Computed values

| Formula | Space group | Case | Method | Remark | Result |
|---|---|---|---|---|---|
| ordered Ge₀.₁₂₅Si₀.₈₇₅C | R3m | - | PET-OMAD-S (machine-learned potential) | - | formation energy per atom -0.18 eV per atom |
| Y2ScGaO6 | R3 | - | DFT-r2SCAN | - | conduction-band effective mass 0.53 m_e |
| Sc2GaN3 | I4/mmm | - | WC | - | conduction-band effective mass 0.24 m_e |
| Al4PAs2Sb | Amm2 | - | DFT-PBE | - | harmonic mean of the directional hole effective masses 0.230 m_e |
| Sr2ZrRuO6 | C2/m | -2.4% uniaxial strain along [001], other dimensions held | WC | - | magnetic moment per atom 0.20 Bohr magnetons per atom |
| CdHg₂SeTe₂ | P3m1 | +3.6% shear, axes [1-100] and [11-20] | PET-OMAD-S+D3(BJ) (machine-learned potential) | - | E_strain 1.701 meV atom⁻¹; shearing stress (τ) 0.510 GPa |
| Ge5Si3 | P3m1 | - | PBE+SOC | - | calculated band gap Eg 0.32 eV |
| AuAg₄ | Ccce | in the unit cell of AuSn₄ | DFT-PBEsol | doubtful: a control may not isolate what it is meant to, or may not be quite as described | density of states N(E) averaged over approximately EF ± 0.2 eV 0.333 states/eV per atom |